Within r2SCAN+rVV10, In-site Mn in indium orthovanadate-V (1 in 4) is found to have a net spin magnetization integrated over the cell of 4 Bohr magnetons and a maximum atom-resolved spin moment of 3.396 Bohr magnetons.
Within LDA, the (010) surface of InSb3Se6 (P21/m) (4.1 Å film) (remark: doubtful: it includes the strain energy of another functional's geometry) is found to have a surface energy γ of 0.29 J m⁻².
Sb substituting for Ta in Ta2Pt3S2Se8 (P-1) (1 in 4) was studied in rVV10, where its energy of substitution equals 2.09 eV.
Within PBEsol, the (11-20) surface of LuScO3 (P63/mmc) (3.5 Å film) is found to have an EA of 2.33 eV.
Within rSCAN, BaTa2Se3S3 (Cm) (remark: doubtful: it includes the strain energy of another functional's geometry) is found to have a BaTa2S6–BaTa2Se6 mixing energy (C2/m endmembers as reference) of -11.86 meV per atom.
Ti5PtZn2 (I4/mmm) was studied in r2SCAN (remark: doubtful: it includes the strain energy of another functional's geometry), where its E_form equals -0.36 eV per atom.
Within PBEsol, a neutral Ca vacancy defect in CaNi3Al2 (P6/mmm) (36-atom cell) is found to have a density of states N(E) averaged over approximately EF ± 0.4 eV of 0.494 states/eV per atom.
Within PBEsol, neutral antisite Mg on the Sc sublattice (8-fold site) in Mg5Sc3 (I4/mmm) (32-atom cell) is found to have a density of states N(E) averaged over approximately EF ± 0.4 eV of 0.894 states/eV per atom.
Within LDA, Y substituting for Nb in B-Nb2O5 (C2/c) (1 in 8) is found to have a net spin magnetization integrated over the cell of 1.997 Bohr magnetons and a maximum atom-resolved spin moment of 0.532 Bohr magnetons.
The (110) surface of Ca2BiAs (P4/mmm) (12.5 Å film) was studied in PBEsol, where its electron work function equals 3.52 eV.
Sb-site Bi in Ni2AuInSb (P3m1) (1 in 6) was studied in BEEF-vdW, where its energy of substitution equals 0.71 eV.
NaTl2CrCl6(10-10) (P-3m1) (17.9 Å film) was studied in HSE06, where its EA equals 3.54 eV.
A neutral Ti vacancy defect in Ti6Sn2O (P-3m1) (27-atom cell) was studied in HSEsol, where its density of states N(E) averaged over approximately EF ± 0.4 eV equals 0.628 states/eV per atom.
Ca-site Sc in Ca2Ti3O8 (C2/m) (1 in 8) was studied in r2SCAN0, where its theoretical energy of the lowest unoccupied state relative to the highest occupied state equals 0.000 eV.
Y-site Lu in Y3Ge5 (P-62c) (1 in 12) was studied in HSE06 (remark: doubtful: it includes the strain energy of another functional's geometry), where its energy of substitution equals 0.38 eV.
Within HSE06, Nb-site Co in L12 NbRu3 (1 in 8) (remark: doubtful) is found to have a net spin magnetization integrated over the cell of 2.992 Bohr magnetons.
Ga-site Al (site 3 of 3) in ScCu4Ga3O8 (P2/m) (1 in 6) was studied in r2SCAN, where its energy of substitution equals -2.87 eV.
Within HISS, zinc telluride(11-20) (P6422) (7.1 Å film) is found to have a theoretical direct gap Eg,dir of 1.550 eV. Experiment gives bulk ZnTe (sphalerite, F-43m) a band gap of 2.2 eV.
Ca2Mg3Ir(10-10) (P63/mmc) (15.3 Å film) was studied in r2SCAN+D3(BJ), where its electron work function equals 2.94 eV.
NaH3ZnO3(1 1 0) (P42bc) (7.6 Å film) was studied in PBEsol, where its theoretical direct gap Eg,dir equals 3.252 eV.
ordered Hf1.5Ti0.5Ru (Amm2) was studied in r2SCAN, where its E_form equals -0.52 eV per atom.
Within r2SCAN+SOC, neutral antisite Zn on the Cd sublattice (site 1 of 3) in ordered Mg0.25Cd0.375Zn0.375S (Pm) (32-atom cell, from the pure elements) (remark: doubtful: it includes the strain energy of another functional's geometry) is found to have a defect formation energy of -0.29 eV.
Within MACE-MPA-0 (machine-learned potential), Nb-site Zr in L21 NbRu2Al (1 in 8) is found to have an energy of substitution of -0.31 eV.
Within HISS, vanadium metal(11-20) (Im-3m) (10.7 Å film) (remark: doubtful: it includes the strain energy of another functional's geometry) is found to have a surface energy γ of 2.69 J m⁻². Experimentally, V (bcc, Im-3m) has a mean surface energy of 2.5 J/m².